Simulation summary

| compound | case | functional | min. nonbonded d(O···H), O in adsorbate, H in surface [Å] | largest change in C-O bond length on adsorption [Å] | largest change in C-H bond length on adsorption [Å] | largest change in O-H bond length on adsorption [Å] |
|---|---|---|---|---|---|---|
| acetic acid adsorbed on diamond(111), with one H on each top C atom | coverage 1.14 per nm², intact | r2SCAN+rVV10 | 2.65 | 0.003 | 0.002 | 0.001 |